Compound, Symmetry, Method, Remark, K_0 [GPa]
cubic InIrNbLi, "F-43m, #216", BLYP, -, 144
monoclinic Hg2Mg4Se2TeS3, "C2, #5", r²SCAN, -, 51
monoclinic Au2Te2Se, "C2/m, #12", HSE06, -, 86
Zr3VCN, Imm2, GGA-PBEsol, -, 170
rhombohedral Al2CaAs2, "R-3m, #166", r²SCAN, -, 64
rhombohedral InAuS2, "R-3m, #166", r²SCAN, -, 69
orthorhombic Sb4Se3, "Pnma, #62", rVV10, -, 15
monoclinic Fr6H2BrCl3, "Cm, #8", GGA-PBEsol, -, 11
BaSrAuAs, F-43m, GGA-PBEsol, -, 45
trigonal AlIn5P3As3, "P3m1, #156", GGA-PBEsol, -, 63
tetragonal Li2KAsS4, "I-42m, #121", LDA, -, 34
monoclinic Sc6As3Te2Se, "C2/m, #12", PET-MAD-S 1.6 (machine-learned potential), -, 75
rhombohedral ScCaS2, "R-3m, #166", PET-OMat-S (machine-learned potential), -, 75
tetragonal Al6AgTi, "P4/mmm, #123", EAM (force field), doubtful: the cell is unstable against strain in DFT, 74
tetragonal Lu2S, "P4/nmm, #129", MACE-MPA-0 (machine-learned potential), -, 64
tetragonal AlGa4P4As, "I-4m2, #119", PET-OMAD-S (machine-learned potential), -, 76